O interstitial near the amorphous Al2O3/amorphous SiO2 interface, 2.0 Å into the amorphous Al2O3 from interface 1, bonded to 1 Al + 1 O at charge +1, bonded to 3 Al at charge -2, Fermi level at the VBM of amorphous Al2O3, against O2 molecules / r²SCAN (remark: one site in one model; not checked against measurements) / defect formation energy in charge state +1 0.61 eV
isolated Cl adatom on Rh(100) / PBEsol (remark: the same calculation in r2SCAN+rVV10 missed its lab check on barriers) / lowest hopping diffusion barrier 0.270 eV
vacancy-mediated diffusion of substitutional Sn paired with a vacancy on the Al sublattice along the Σ3 (111)[1-10] symmetric tilt boundary of CsCl-type IrAl / RPBE (remark: not checked against measurements) / E_segr vs the same defect in bulk IrAl (<0 = bound) -0.41 eV
reaction Ru(Me-amd)2(CO)2* → Ru(CH3NC(CH3)NCH2)(Me-amd)(CO)2* + H* on Ru(0001) precovered with 4.4 C2H5 per nm², 1.59 nm² cell, Me-amd: N,N'-dimethylacetamidinate / optB88-vdW//rev-vdW-DF2 (remark: the same calculation in rev-vdW-DF2 missed its lab check on clean surfaces' barriers; the layer rearranges into a higher form than its reference, and a lower one may exist; the search may have missed a lower arrangement of the layer) / reaction barrier measured from the adsorbed reactant 0.62 eV / ETS − E(gas-phase reactant) -1.58 eV
amorphous In-Ga-O with In:Ga = 3:1, O atom (bonded to 4 In; 2.83 Å from the defect) at an O vacancy holding one H (charge +1; as H on metal; the missing O was bonded to 4 In; nearest metals In at 2.2 Å, In at 2.3 Å, In at 2.3 Å, In at 2.4 Å and In at 3.6 Å) / HSE06 on r2SCAN geometries (remark: such values missed their lab check; a learned potential made the glass) / nuclear quadrupole coupling constant C_Q of ¹⁷O -2.08 MHz
amorphous 2:1:2 indium-gallium-zinc oxide, O atom (bonded to 1 In and 2 Zn; 2.83 Å from the defect) at an O vacancy holding one H (charge -1; as H on metal; the missing O was bonded to 2 In and 1 Ga; nearest metals Ga at 1.6 Å, In at 1.6 Å, In at 2.8 Å, Ga at 3.2 Å and Zn at 3.5 Å) / r²SCAN (remark: such values missed their lab check; a learned potential made the glass; it may ionize in a larger cell; metals trap two of the electrons, and in HSE06 such forms are almost never as stable as charge +1) / nuclear quadrupole coupling constant C_Q of ¹⁷O -3.20 MHz / asymmetry parameter of the nuclear quadrupole interaction 0.75
copper (space group Fm-3m), ordered substitutional alloy with W occupying 1/16 of the Cu sites, neutral Cu15W cell of symmetry Im-3m, in tension along [110], other stresses relaxed / PBEsol / σ_true at 1% tensile strain 1.34 GPa / σ_true at 2.5% tensile strain 3.00 GPa / σ_true at 5% tensile strain 4.61 GPa / σ_true at 6.2% tensile strain 4.88 GPa / σ_true at 7% tensile strain 4.98 GPa / σ_true at 7.5% tensile strain 4.91 GPa
the reaction HI* → H* + I* on Si-terminated NbSi2(10-12) precovered with 9.8 Si per nm², 1.53 nm² cell / RPBE//rev-vdW-DF2 (remark: an adsorbed state may be short-lived; no saddle, as the path falls straight to the products; the reactant is unbound in this method, so this means little; the top lies below the separated reactants or products) / forward barrier on the proposed reaction coordinate, measured from the adsorbed reactant -0.15 eV
Si(100)-(2×1) fully terminated by H–Si–Si–OH dimers, all oriented the same way along the row, reaction O-H* + O-SiH(NMe2)2* → (O)2SiH(NMe2)* + HNMe2 (later ligand exchange; following O-H* + SiH(NMe2)3 → O-SiH(NMe2)2* + HNMe2; the grafted Si is bonded to one O of the surface), 1.18 nm² cell / rev-vdW-DF2//r2SCAN+rVV10 (remark: r2SCAN+rVV10 missed its lab check on barriers; may be largely strain) / barrier height ΔE‡ 0.84 eV / reverse energy barrier from the product state before desorption 0.80 eV
amorphous In-Zn oxide (In:Zn = 2:1), 18 O atoms (those within 4 Å of the defect) at an O vacancy with one H 2.8 Å away (charge -1; as H on metal; the missing O was bonded to 3 In; the metals nearest to the vacant site are In at 1.4 Å, Zn at 2.0 Å, Zn at 2.4 Å, In at 2.5 Å and Zn at 3.2 Å) / r²SCAN (remark: not checked against measurements; a learned potential made the glass; the structure isn't a minimum in HSE06; it may ionize in a larger cell; metals trap two of the electrons, and in HSE06 such forms are almost never as stable as charge +1; without the cell's charged background, about 0.2 eV higher per unit of positive charge) / average initial-state O 1s core-level binding energy shift relative to the same atoms in the defect-free structure -0.04 eV
amorphous Ga-Zn-O with Ga:Zn = 5:1, O atom (neighbours Ga at 1.80 Å (which has 4 O), Ga at 1.84 Å (3 O); 2.34 Å from the defect) at an O vacancy (charge 0; the missing O was bonded to 3 Ga; nearest metals Ga at 1.2 Å, Ga at 1.7 Å, Ga at 2.6 Å, Ga at 3.1 Å and Ga at 3.1 Å) / r²SCAN (remark: such values missed their lab check; a learned potential made the glass; includes a lasting rearrangement of the glass) / nuclear quadrupole coupling constant C_Q of ¹⁷O 5.35 MHz / asymmetry parameter of the nuclear quadrupole interaction 0.77
orthorhombic antimony selenide, Al_Sb, on the 4c site with 5 Se neighbours at a mean 2.84 Å / HSE06 (remark: a further charge may be stable) / only thermodynamically stable charge state 0.00 e